{"compound": "amorphous SiO2 slab with an areal density of 4.1 OH per nm²", "system": "etch step (*O)2SiF(OH) + HCl(g) → (*O)2SiClF + H2O(g) (HCl replacing OH), site with one Si atom initially bonded to one F (1.59 Å) and three O (1.59, 1.61, 1.63 Å), 1.45 nm² surface cell", "method": "r2SCAN+rVV10", "remark": "this method missed its lab check on barriers; one patch of a glass that a learned potential made; one site of one small amorphous model; the reference surface relaxed to a lower form; the surface is metastable, as it has a lower form", "activation barrier (from the adsorbed state) [eV]": 0.92}
{"compound": "fluorinated monoclinic ZrO2(001), with 7.5 bridging F per nm²", "system": "etch step HF(g) → F (on 1 Zr) + H (on 1 O) (HF splitting its H-F bond, starting over Zr and O), 1.07 nm² cell", "method": "r2SCAN+rVV10", "remark": "not checked against measurements; no saddle was found", "activation barrier (from the start of the path) [eV]": 0.00}
{"compound": "monoclinic HfO2(-111) hydroxylated to 2.3 terminal OH/nm² and 2.3 bridging OH/nm²", "system": "reaction O-H* + NbF5 → O-NbF4* + HF (first ligand exchange), 1.31 nm² supercell", "method": "HSE06-D3(BJ)//r2SCAN+rVV10", "remark": "r2SCAN+rVV10 missed its lab check on barriers; other bonds change too", "activation barrier (from the adsorbed state) [eV]": 1.02, "overall barrier (largest rise from any state to a later one, desorption included) [eV]": 1.12}
{"compound": "Si(111) with one H on each top Si atom", "system": "etch step (*Si)2Si(OH)2 + OH(g) → (*Si)Si(OH)3 + *Si• (OH• breaking the Si-Si back bond; once the site has reacted with 1 H2O), 1.15 nm² surface cell", "method": "r2SCAN+rVV10", "remark": "this method missed its lab check on barriers; no saddle was found; semilocal DFT tends to lower or remove radicals' barriers; the path was followed in a higher electronic state", "activation barrier (from the start of the path) [eV]": 0.00}
{"compound": "GeSe2 in the amorphous state", "system": "reaction Se-Se + HCl → Se-Cl + H-Se of one molecule with one Se-Se bond, at one 2.34 Å bond picked for a low transition state and for a low product, with the attacked Se bonded to 1 Se and 1 Ge, and the leaving Se to 1 Se and 1 Ge at an angle of 101° to the bond", "method": "PBE0-D3(BJ) on r2SCAN+rVV10 geometries", "remark": "barely checked against measurements; a learned potential made the glass; other bonds change too; probably about 0.2 eV too low, to judge by coupled cluster on molecules; the highest of 2 saddles; the attacked bond doesn't fully break", "activation barrier (from the molecule's lowest state beside the bond) [eV]": 1.55}
{"compound": "clean Ge(001)-(2×1) apart from the reaction site", "system": "reaction Si2H5* → SiH2* + SiH3* (decomposition of an adsorbed fragment; the group's SiH3 moves to a surface Ge atom that is three or more bonds from its site, and its Si atom bonds to a surface Ge atom that is two bonds from its site) at the two atoms of one dimer (Ge-Si2H5 and Ge-H), 2.56 nm² surface cell", "method": "rev-vdW-DF2//r2SCAN+rVV10", "remark": "r2SCAN+rVV10 missed its lab check on barriers; a higher saddle may lie on the way; a lower path may exist; a state with two lone dangling bonds may have a lower, spin-polarized form; other bonds change too; the reference surface relaxed to a lower form", "activation barrier [eV]": 1.98, "reverse barrier [eV]": 1.52}
{"compound": "otherwise H-covered GaN(0001)", "system": "reaction GeH4(g) + NH2* → NH(GeH3)* + H2(g) (exchange with a surface group; the two bonds swap partners) at a surface Ga atom, H on three top atoms in four, a neighbouring Ga bears H, 1.05 nm² cell", "method": "ωB97M-V//r2SCAN+rVV10", "remark": "not checked against measurements; the surface rearranged as it relaxed", "activation barrier (from an intermediate) [eV]": 1.61, "transition-state energy (relative to the separated reactants) [eV]": 0.17, "reverse barrier (from an intermediate) [eV]": 1.33}
{"compound": "amorphous Si3N4 with 4.3 F and 4.3 NH per nm²", "system": "etch step (*N)2SiF2 + Cl(g) → (*N)SiClF2 + *N• (Cl• breaking the Si-N back bond, from the Si side; once the site has reacted with 1 HF), initial bond lengths at one Si site: Si–F 1.58 and 1.58 Å, Si–N 1.73 and 1.74 Å, cell area 1.16 nm²", "method": "r2SCAN+rVV10", "remark": "this method missed its lab check on barriers; a barrierless path may exist; a higher saddle may lie on the way; a lower path may exist; any barrier to the etchant's arrival is left out; its edge-sharing tetrahedra may be unusually reactive; one patch of a glass that a learned potential made; one site of one small amorphous model; semilocal DFT tends to lower or remove radicals' barriers; the saddle covers only a later part of the step; the surface is metastable, as it has a lower form", "activation barrier (from the adsorbed state) [eV]": 0.88}
{"compound": "hydroxylated rutile SnO2(110) with terminal OH at 4.7 nm⁻² and bridging OH at 4.7 nm⁻²", "system": "reaction O-H* + InMe2(dmp) → O-InMe(dmp)* + CH4 (first ligand exchange; dmp = 3-dimethylaminopropyl), 1.29 nm² surface cell", "method": "rev-vdW-DF2//r2SCAN+rVV10", "remark": "r2SCAN+rVV10 missed its lab check on barriers; a barrierless path may exist; a higher saddle may lie on the way; other bonds change too; sensitive to the slab's thickness", "activation barrier (from the adsorbed state) [eV]": 0.31, "transition-state energy (relative to the separated reactants) [eV]": -0.20, "reverse barrier (from the adsorbed products) [eV]": 1.67, "overall barrier (largest rise from any state to a later one, desorption included) [eV]": 0.31}
{"compound": "amorphous SiO2 with one OH group to six Si (modelled as Si36O75H6)", "system": "reaction Si-OH + CH3OH → Si-OCH3 + H2O of one molecule with one Si-OH bond, at the bond with the lowest transition state found", "method": "r2SCAN on r2SCAN+rVV10 geometries", "remark": "barely checked against measurements; the glass is a bond-switching model; probably about 0.2 eV too low, to judge by coupled cluster on molecules", "activation barrier (from the molecule's lowest state beside the bond) [eV]": 0.92}
{"compound": "hydroxylated hexagonal La2O3(0001), with 10.0 OH per nm²", "system": "reaction O-Zr(C5H5)(NMe2)2* + H2O → O-Zr(C5H5)(NMe2)(OH)* + HNMe2 (co-reactant's ligand exchange; following O-H* + ZrCp(NMe2)3 → O-Zr(C5H5)(NMe2)2* + HNMe2; the grafted Zr is bonded to one O and one OH of the surface), 1.20 nm² cell", "method": "ωB97M-V//r2SCAN+rVV10", "remark": "r2SCAN+rVV10 missed its lab check on barriers; the barrier may be largely the molecule's release from another site", "activation barrier (from the adsorbed state) [eV]": 0.47, "transition-state energy (relative to the separated reactants) [eV]": -0.31, "reverse barrier (from the adsorbed products) [eV]": 0.83}
{"compound": "hydrogenated amorphous Si network (H12Si108) in which 10% of the atoms are H", "system": "reaction Si-Si + H2S → Si-SH + H-Si of one molecule with one Si-Si bond, for a typical Si–Si bond of 2.36 Å, with 4 Si neighbors on the attacked atom and 4 on the leaving atom, whose other bonds make angles of 88°, 102° and 111° with this bond", "method": "PBE0-D3(BJ) on r2SCAN+rVV10 geometries", "remark": "barely checked against measurements; a learned potential made the glass; other bonds change too; probably about 0.2 eV too low, to judge by coupled cluster on molecules; includes the molecule's move from another atom, where it may react more easily", "activation barrier (from the molecule's lowest state beside the bond) [eV]": 0.55}